Calculated properties

Formula  Symmetry  Method  Remark  Mixing energy relative to ZrO₂ and SnO₂ in the P42/nmc structure [meV atom⁻¹]
zirconium tin oxide ZrSn₃O₈  #121  HSE06 hybrid DFT  doubtful: the cell and its end members may not have kept one structure  -7.035
zirconium tin oxide Zr₃SnO₈  #121  rigid-ion Morse (force field)  doubtful: the cell and its end members may not have kept one structure  20.48
ZrSnO4  I41/a  MS2  doubtful: it includes the strain energy of another functional's geometry  -19.36